Simulation summary

## Y2GaAlN4 (C2/m), +1% uniaxial strain along [010], other dimensions held
HSE06 hybrid DFT results
calculated direct gap Eg,dir: 2.800 eV
strain energy: 1.174 meV atom⁻¹
σ (uniaxial, tension positive): 3.368 GPa

## AsSe (P2_1/c, monoclinic), under an applied pressure of 4 GPa
ωB97X results
calculated direct gap Eg,dir: 6.193 eV

## SnPtS4 (C2/m)
vdW-DF2 results
calculated direct gap Eg,dir: 1.323 eV

## ordered AuIn0.25Ga0.25Al0.5S2 (Amm2, orthorhombic)
M06-HF results
calculated direct gap Eg,dir: 6.411 eV
optical transition energy (median): 11.83 eV

## RbLiPb2S3 (Cm, monoclinic)
r2SCAN meta-GGA results
remark: doubtful: it relaxed to a cell whose proportions differ from the given one's by over 8%
calculated direct gap Eg,dir: 2.148 eV

## CdGaPSe (R3m)
rSCAN results
calculated direct gap Eg,dir: 1.020 eV

## Cs3SO4H (P-43m, cubic), +2% [111] uniaxial strain
TASK results
calculated direct gap Eg,dir: 5.257 eV

## CdInSbTe (R3m, rhombohedral)
PBEsol0 results
calculated direct gap Eg,dir: 1.498 eV

## GeSi5 (P3m1, trigonal), -1.2% [11-20] uniaxial strain
GW (G0W0 from PBEsol) results
calculated direct gap Eg,dir: 1.390 eV

## palmierite-type Ba3Nb2O8
rSCAN results
calculated direct gap Eg,dir: 5.375 eV

## Tl2LiAgBr2Cl2 (Pmm2, orthorhombic), constrained to the Cs2LiAgBr2Cl2 lattice
HSE06 hybrid DFT results
calculated direct gap Eg,dir: 3.835 eV
optical transition energy (median): 7.202 eV

## Cs2H2SSe (P-1, triclinic)
r2SCAN meta-GGA results
calculated direct gap Eg,dir: 3.361 eV